{"compound": "cubic Y2O3", "space_group": "Ia-3", "system": "N on O's site next to Si on Y's site, charge +4, C1 symmetry, local vibrational mode: the highest of 6", "method": "r2SCAN meta-GGA", "remark": "its lab check passed, but had no case like this", "harmonic vibrational frequency shift on substituting ³⁰Si for the defect's ²⁸Si [cm⁻¹]": -3.0, "change in harmonic vibrational frequency on ¹⁵N labelling of the ¹⁴N atom of the defect [cm⁻¹]": -20.6}